- HfZr₂C₃(101̄0) (P3̄m1, trigonal), 5.7 Å thick: r²SCAN electronic DOS in a window of about ±0.2 eV centered on the Fermi energy 0.521 states/eV per atom
- hexagonal InGaO₃, Fe at the Ga position (Fe_Ga), site fraction 1/6: DD-r2SCANH calculated max. energy gap near E_F 3.872 eV, calculated ε(lowest unoccupied) − ε(highest occupied) 3.872 eV, cell spin magnetic moment 5 μB, largest atomic spin magnetic moment 4.241 μB [measured: undoped InGaO3 (β-Ga2O3 type, C2/m): band gap = 3.3 eV (approximate)]
- Cr₃Ru (P4/mmm, tetragonal): r²SCAN (remark: doubtful) magnetization M 0.5 μB/atom
- Au3InGaSn (P21/m), neutral Au vacancy (next to 3 Au, 3 Ga, 3 In and 1 Sn), 24-atom cell: GGA-PBEsol electronic DOS in a window of about ±0.4 eV centered on the Fermi energy 0.346 states/eV per atom
- Ti₈Si(1 0 0) (I4/mmm, tetragonal), 17.2 Å thick: GGA-PBEsol electronic DOS in a window of about ±0.2 eV centered on the Fermi energy 1.267 states/eV per atom
- Y₃O₄Br (Cmcm, orthorhombic), Cl at the Br position (Cl_Br), site fraction 1/4: HSE unit-cell parameter a 4.053 Å, b 11.67 Å, unit-cell parameter c 11.59 Å, mean dopant-site bond length (CN = 24) 3.594 Å, per-atom volume change ΔV/V_0 -0.444 %
- FeCo₄Pt₅ (Pmmm, orthorhombic), neutral Pt vacancy defect (Vac_Pt) (site 2 of 3), 40-site supercell, all Δμ = 0 relative to the elemental phases: SOGGA (remark: doubtful: it includes the strain energy of another functional's geometry) ΔE_f 2.9 eV
- 6R-tantalum disulphide, Mn at the Ta position (Mn_Ta) (site 1 of 2), site fraction 1/8: HSEsol (remark: doubtful) cell spin magnetic moment 1.998 μB
- MgTl2SiTe4 (I-42m), (100) surface, 8.3 Å film: TM valence band maximum below the vacuum level 5.5 eV
- CaCuSn(1 0 0) (P4/nmm, tetragonal), 8.9 Å thick: GGA-PBEsol vacuum work function 3.7 eV
- V₅Sn (Cmmm, orthorhombic): PET-MAD-S 1.6 (machine-learned potential) volume per atom 15 Å^3/atom
- CoNi₃ (P4/mmm, tetragonal): PET-OMat-S (machine-learned potential) (remark: without LO-TO splitting) highest Γ-point phonon frequency 281 cm-1
- Y₂ZrSb₃(1 1 0) (I4/mmm, tetragonal), 12.0 Å thick: SOGGA vacuum work function 3.8 eV
- Ti₃TaW₄(1 0 0) (Cmm2, orthorhombic), 6.3 Å thick: HISS calculated E_g 0.0 eV
- BaSrV₄Mo₂O₁₆ (C2/m, monoclinic): BEEF-vdW largest atomic spin magnetic moment 1.252 μB
- 4H-metallic silver(112̄0), 8.6 Å thick: HSE (remark: doubtful) electronic DOS in a window of about ±0.2 eV centered on the Fermi energy 0.122 states/eV per atom
- TiMoN(1 1 0) (I4₁md, tetragonal), 4.4 Å thick: MACE-MPA-0 (machine-learned potential) surface energy σ 2.4 J/m2
- BaPdAs(112̄0) (P6̄m2, hexagonal), 4.3 Å thick: PBEsol+SOC vacuum work function 3.5 eV
- CuHg2GaTe4 (I-4), neutral Te-on-Hg antisite (site 1 of 2), 32-atom cell: HSE12 (remark: doubtful) calculated max. energy gap near E_F 0.983 eV, calculated ε(lowest unoccupied) − ε(highest occupied) 0.983 eV
- Co5Ni3B4 (Amm2): r²SCAN (remark: doubtful: it includes the strain energy of another functional's geometry) formation enthalpy -0.2 eV atom⁻¹
- Nb₃SiN(1 1 0) (Cmcm, orthorhombic), 9.4 Å thick: r²SCAN surface energy σ 2.4 J/m2
- Zr6PdIn (Pm-3), Pb substituting for In, 1 in 4: LDA electronic DOS in a window of about ±0.4 eV centered on the Fermi energy 1.065 states/eV per atom
- InAl7N8 (Cm), neutral Al vacancy (site 1 of 5), 32-atom cell: GGA-PBEsol cell spin magnetic moment 1 μB, largest atomic spin magnetic moment 0.487 μB
- Fe₂Ti₃O₈ (C2/m, monoclinic): GGA-PBEsol electronic DOS in a window of about ±0.4 eV centered on the Fermi energy 0.497 states/eV per atom, near-E_F spin polarization -95.25 %, largest atomic spin magnetic moment 3.306 μB
- Ba₆NiCu (P3̄1c, trigonal), Au at the Ni position (Au_Ni), site fraction 1/4: r2SCAN+rVV10 substitution energy -1.8 eV
- Ti₂VCN₂ (I4mm, tetragonal), P at the C position (P_C), site fraction 1/5: r²SCAN substitution energy 2.5 eV
- KAg2VO4 (I-42m), (100) surface, 14.5 Å film: mBEEF E_vac − E_CBM 4.0 eV
- Hf₇C₂N₅ (I4/mmm, tetragonal): HSE electronic DOS in a window of about ±0.4 eV centered on the Fermi energy 0.206 states/eV per atom
- MgIrGe(0 0 1) (P4/nmm, tetragonal), 12.3 Å thick: r²SCAN calculated E_g 0.0 eV
- InGaAs₂(112̄0) (R3̄m, rhombohedral), 9.6 Å thick: r²SCAN ⟨d_NN⟩ 2.585 Å, extent of the slab's atomic coordinates along the surface normal 8.604 Å, minimum interatomic distance 2.461 Å
- Pt₂Pd₈Sn (P1̄, triclinic), neutral Pd vacancy defect (Vac_Pd) (site 1 of 4), 33-site supercell, all Δμ = 0 relative to the elemental phases: PET-MAD-S 1.6 (machine-learned potential) ΔE_f 1.2 eV
- UV2O6 (C2/m): GGA-PBEsol magnetization M 0.4 μB/atom